Calculated properties

When Sr2Cu2CdO2Se2 (I4/mmm) (on the lattice of Sr2Cu2ZnO2Se2) is calculated with MACE-MPA-0 (machine-learned potential), the wavenumber of the lowest-lying optical phonon at the Brillouin zone centre (negative if imaginary) is -137.4 cm⁻¹.
When cubic MnPd2Pb (#225) is calculated with PBEsol, the wavenumber of the lowest-lying optical phonon at the Brillouin zone centre (negative if imaginary) is 96.78 cm⁻¹.
When rhombohedral Ta2CoAl3 (#166) is calculated with r²SCAN, the wavenumber of the lowest-lying optical phonon at the Brillouin zone centre (negative if imaginary) is 113.4 cm⁻¹.
When tetragonal K2TeI4 (#139) is calculated with PBEsol, the wavenumber of the lowest-lying optical phonon at the Brillouin zone centre (negative if imaginary) is 27.01 cm⁻¹, the mean clamped-ion dielectric constant is 4.553 and the n∞ (orientational average) is 2.134.
When tetragonal TiAuIn2 (#123) is calculated with HSE06, the wavenumber of the lowest-lying optical phonon at the Brillouin zone centre (negative if imaginary) is 55.65 cm⁻¹.
When orthorhombic GeSiO4 (#65) (at 6 GPa) is calculated with PBEsol, the wavenumber of the lowest-lying optical phonon at the Brillouin zone centre (negative if imaginary) is 163.6 cm⁻¹, the directionally averaged lattice thermal conductivity κL at 300 K is 59.49 W/m·K and the isotopically pure lattice thermal conductivity κ_pure at 300 K, averaged over x, y and z is 62.84 W/m·K.
We ran PET-OMat-S (machine-learned potential) on hexagonal tantalum(III) nitride (TaN) (#189) and found that its wavenumber of the lowest-lying optical phonon at the Brillouin zone centre (negative if imaginary) is 154.9 cm⁻¹.
When orthorhombic SrCaAu2Zn (#44) (-1% uniaxial strain along [001]) is calculated with PET-MAD-S 1.6 (machine-learned potential), the wavenumber of the lowest-lying optical phonon at the Brillouin zone centre (negative if imaginary) is 54.89 cm⁻¹.
We ran PBEsol on CoAuSn4 (P4/mmm) and found that its wavenumber of the lowest-lying optical phonon at the Brillouin zone centre (negative if imaginary) is 62.23 cm⁻¹, its phonon-limited in-plane resistivity ρab at 300 K is 17.72 uOhm cm, its c-axis resistivity due to electron-phonon scattering at 300 K is 16.66 uOhm cm, its electron-phonon coupling strength λ is 0.337 and its electron mean free path λ (300 K) is 9.091 nm.
When cubic TiW (#227) is calculated with PET-OMAD-S (machine-learned potential), the wavenumber of the lowest-lying optical phonon at the Brillouin zone centre (negative if imaginary) is 141.3 cm⁻¹.
We ran r²SCAN on cubic CaCdSi (#216) and found that its wavenumber of the lowest-lying optical phonon at the Brillouin zone centre (negative if imaginary) is 144.1 cm⁻¹, its directionally averaged lattice thermal conductivity κL at 300 K is 4.036 W/m·K and its isotopically pure lattice thermal conductivity κ_pure at 300 K, averaged over x, y and z is 4.105 W/m·K.
When orthorhombic Zr2PtCuAl4 (#38) is calculated with PBEsol, the wavenumber of the lowest-lying optical phonon at the Brillouin zone centre (negative if imaginary) is 99.74 cm⁻¹, the electron-phonon coupling strength λ is 0.389 and the electron mean free path λ (300 K) is 5.001 nm.
We ran PBEsol on LaNi3Cu2 (P6/mmm) and found that its wavenumber of the lowest-lying optical phonon at the Brillouin zone centre (negative if imaginary) is 53.80 cm⁻¹.
We ran HSE06 on hexagonal diruthenium trisilicide (Ru2Si3) (#194) and found that its wavenumber of the lowest-lying optical phonon at the Brillouin zone centre (negative if imaginary) is 91.33 cm⁻¹.
When wurtzite ZnTe (P63mc) is calculated with PBEsol+D3(BJ), the wavenumber of the lowest-lying optical phonon at the Brillouin zone centre (negative if imaginary) is 31.27 cm⁻¹.
When orthorhombic TaPdGeSi (#31) is calculated with PBEsol, the wavenumber of the lowest-lying optical phonon at the Brillouin zone centre (negative if imaginary) is 70.31 cm⁻¹.
When tetragonal TaNbCo6Al4 (#139) (-0.75% biaxial strain in the (001) plane) is calculated with r²SCAN, the wavenumber of the lowest-lying optical phonon at the Brillouin zone centre (negative if imaginary) is 106.5 cm⁻¹.
We ran r²SCAN on orthorhombic BeCd3SeTe3 (#25) and found that its wavenumber of the lowest-lying optical phonon at the Brillouin zone centre (negative if imaginary) is 27.87 cm⁻¹, its mean clamped-ion dielectric constant is 7.223 and its n∞ (orientational average) is 2.688.
When rhombohedral Lu2SnSe (#166) is calculated with PET-OMat-S (machine-learned potential), the wavenumber of the lowest-lying optical phonon at the Brillouin zone centre (negative if imaginary) is 80.09 cm⁻¹.
When tetragonal Cs2Li2SSe (#99) is calculated with PBEsol, the wavenumber of the lowest-lying optical phonon at the Brillouin zone centre (negative if imaginary) is 57.53 cm⁻¹, the mean clamped-ion dielectric constant is 4.491, the n∞ (orientational average) is 2.119 and the signed birefringence (nε − nω) is -0.065.
We ran AM05 on Rb2CdF2Cl2 (I4/mmm) (at 3 GPa) and found that its wavenumber of the lowest-lying optical phonon at the Brillouin zone centre (negative if imaginary) is 54.99 cm⁻¹.
When ε-Ag3Sn is calculated with PET-OMAD-S (machine-learned potential), the wavenumber of the lowest-lying optical phonon at the Brillouin zone centre (negative if imaginary) is 17.92 cm⁻¹.
When rhombohedral SnGe4 (#160) (-1.6% uniaxial strain along [0001]) is calculated with r²SCAN, the wavenumber of the lowest-lying optical phonon at the Brillouin zone centre (negative if imaginary) is 38.93 cm⁻¹.
We ran r²SCAN on monoclinic Sc6As2PS3 (#12) and found that its wavenumber of the lowest-lying optical phonon at the Brillouin zone centre (negative if imaginary) is 131.7 cm⁻¹.
We ran PBEsol on tetragonal HfRu2Si2 (#139) and found that its wavenumber of the lowest-lying optical phonon at the Brillouin zone centre (negative if imaginary) is 82.75 cm⁻¹.
We ran PET-MAD-S 1.6 (machine-learned potential) on orthorhombic Cu2In4SbAsTe4 (#21) and found that its wavenumber of the lowest-lying optical phonon at the Brillouin zone centre (negative if imaginary) is 43.24 cm⁻¹.
We ran PBEsol on trigonal TaNb2VC4 (#156) (on the lattice of TaNb2SiC4) and found that its wavenumber of the lowest-lying optical phonon at the Brillouin zone centre (negative if imaginary) is 73.18 cm⁻¹.
We ran PET-OMAD-S (machine-learned potential) on orthorhombic Ta4WMoRu2 (#38) and found that its wavenumber of the lowest-lying optical phonon at the Brillouin zone centre (negative if imaginary) is 105.4 cm⁻¹.
We ran PBEsol on orthorhombic In4AlN5 (#44) (-1.2% uniaxial strain along [010]) and found that its wavenumber of the lowest-lying optical phonon at the Brillouin zone centre (negative if imaginary) is 74.95 cm⁻¹.
We ran r²SCAN on Ta5Rh (P4/mmm) (+2% biaxial strain in the (001) plane, other dimensions held) and found that its wavenumber of the lowest-lying optical phonon at the Brillouin zone centre (negative if imaginary) is 65.77 cm⁻¹.
We ran rVV10 on monoclinic BiSbTe2Cl2 (#6) and found that its wavenumber of the lowest-lying optical phonon at the Brillouin zone centre (negative if imaginary) is 49.13 cm⁻¹.
We ran r²SCAN on monoclinic NaAgF2 (#11) (+2% uniaxial strain along [100], other dimensions held) and found that its wavenumber of the lowest-lying optical phonon at the Brillouin zone centre (negative if imaginary) is 65.77 cm⁻¹, its mean clamped-ion dielectric constant is 2.821 and its n∞ (orientational average) is 1.680.